| Compound | Space group | Case | Theory | Remark | Result |
|---|---|---|---|---|---|
| (101) CuLiN4P2 surface | I-4, No. 82 | - | r²SCAN | may be polar | surface formation energy 1.97 J/m² |
| AsBa2F | Pbca, No. 61 | - | HSE06+D3 | - | net magnetic moment μ 0.00 μ_B/atom |
| (0001) Mo4S13Se4Te3Ti3Zr3 surface | P3, No. 143 | - | r²SCAN | - | surface formation energy 0.03 J/m² |
| BiNaSe2 | I4_1/amd, No. 141 | - | r²SCAN | - | ε∞ (r2SCAN) 19.94 |
| IrSnTa | P4_2/mmc, No. 131 | - | r²SCAN | - | ρ_calc 13.62 g/cm3; E_coh per atom 6.42 eV per atom; density of states at the Fermi level 0.062 per eV per atom |
| MoO6Ta2 | P-31m, No. 162 | - | r²SCAN+U+rVV10 | - | bulk elastic modulus 198 GPa |
| Ag3In2Mn | P-3m1, No. 164 | - | r²SCAN | - | largest local moment 4.15 Bohr magnetons; saturation magnetization 0.00 T; magnitude of the spin polarization at the Fermi level 0.00 %; FM stabilisation energy against the most favourable competing order -7 meV per magnetic atom |
| CoIr2 | P6_3/mmc, No. 194 | - | r²SCAN | - | shear modulus 164 GPa; Young's modulus of elasticity 418 GPa |
| pyrochlore Ce2La2O7 | - | - | r²SCAN+rVV10 | - | average volume per atom 15.8 Å³ per atom |
| B2KO6Ta | R-3, No. 148 | - | r²SCAN | - | net magnetic moment μ 0.00 μ_B/atom |
| Cu2Pb6S7 | R-3, No. 148 | - | r²SCAN | - | net magnetic moment μ 0.00 μ_B/atom |
| RhTe6Zr2 | R-3m, No. 166 | - | r²SCAN | - | shear modulus 10 GPa; Young's modulus of elasticity 26 GPa |
| (130) Nb4S4Ta surface | I4/m, No. 87 | - | r²SCAN | - | workfunction 3.96 eV |
| N2TiW | Pnma, No. 62 | - | r²SCAN | - | net magnetic moment μ 0.00 μ_B/atom |
| Ba4Sb2Te | I-42d | (211) surface | r²SCAN+rVV10 | perhaps lowered by a distortion | surface formation energy 0.63 J/m² |
| (113) Ge3LaNi3 surface | C2/m, No. 12 | - | r²SCAN | - | r²SCAN adsorption energy E_ads of molecularly adsorbed H2O -0.82 eV |
| RbIrGa4Ge2 | P4/mmm | (001) surface | r²SCAN | - | surface formation energy 0.40 J/m² |
| Nb2S3 | P6_322, No. 182 | - | r²SCAN | - | ΔHf -1.34 eV per atom |
| AuB4Ni5 | C2/m, No. 12 | - | PBEsol | - | calculated energy gap 0.00 eV |
| Ca3VO4 | Pm-3m | neutral V vacancy | r²SCAN+U | - | change in total supercell magnetisation on introducing a vacancy 1 Bohr magnetons |
| HgMo2Te4 | P-3m1, No. 164 | - | r²SCAN+rVV10 | - | ΔHf -0.24 eV per atom |
| (0001) Au8Ge8LaSc7 surface | P3m1, No. 156 | - | r²SCAN | - | surface formation energy 1.22 J/m² |
| Na2MgSbBr | P4/nmm | - | optB86b-vdW | - | ρ_calc 3.27 g/cm3; energy above the convex hull of competing phases 25 meV/atom |
| MoO6W | P3, No. 143 | - | r²SCAN+U | - | calculated minimum direct band gap 2.54 eV |